First-principles data

Task: estimate the PBEsol result for diffusion of the pair of substitutional Ti and a vacancy on Si sites along the (112)[1-10] symmetric tilt grain boundary in C11b WSi2 (remark: not checked against measurements).
Answer: E$_{seg}$ relative to the same defect in bulk WSi$_{2}$ (negative = bound) -2.15 eV